| formula | space group | case | method | remark | result |
|---|---|---|---|---|---|
| MoSiC2 | P63mc | - | PET-OMAD-S (machine-learned potential) | - | lowest optical phonon at the zone centre (negative if imaginary) 64.77 cm⁻¹ |
| Ge4Si | C2/m | - | DFT (PBEsol) | - | shortest distance between two atoms other than H 2.358 Å |
| AlBNAs | Cm | (010) surface, 6.6 Å film | DFT-LDA | doubtful: the cells may differ in a second way, such as a distortion that only some of them made, so their differences needn't come from the stated change | ionization potential 5.2 eV |
| Ti$_6$CN$_5$ | Cmmm, orthorhombic | - | DFT (PBE) | - | volume 10 Å³ per atom |
| AuAg | - | (11-20)-cut slab, ~7 Å thick | rSCAN | - | work function 4.8 eV |
| BiSbSeTe2 | P21/m | sheet, 1 layer | r²SCAN+rVV10 | - | ionization potential 5.3 eV |
| α-Ge | - | substitutional arsenic dopant (As$_{\mathrm{Ge}}$), dopant: As, 12.5% | WC+SOC | - | density of states within about 0.4 eV of the Fermi level 0.315 states/eV per atom |
| ordered Sc$_{0.5}$In$_{0.5}$N | Pmm2, orthorhombic | tin substituting for indium (Sn$_{\mathrm{In}}$) (site 1 of 3), sublattice concentration 1/6 | DFT (PBEsol) | - | substitution energy 0.8 eV |